Simulation summary

SbBr3 (Pnma), interstitial H by the study of a defect in DD-RSH-CAM (with r2SCAN+rVV10's lattice and size correction) -> DD-RSH-CAM formation energy of H_i⁺ at the VBM referenced to H<sub>2</sub> gas -0.60 eV